Simulation summary

| formula | case | theory | remark | shortest distance from the molecule's H to the surface's F [Å] | net Bader charge of the adsorbed molecule [e] |
|---|---|---|---|---|---|
| non-crystalline SiO2 with an areal fluorine density of 4.1 atoms nm⁻² | bis(ethylbenzene)molybdenum adsorbed, A = 1.45 nm² per cell | r²SCAN+rVV10 | one patch of a glass that a learned potential made; the slab has a lower form | 2.52 | 0.05 |
| bare TiN(100) slab | H2 adsorbed on a full inhibitor layer of CF3COOH (bound by CF3COOH → C2O2F3* + ½ H2; 5.6 per nm²), A = 1.78 nm² per cell | r²SCAN+rVV10 | - | 2.91 | 0.01 |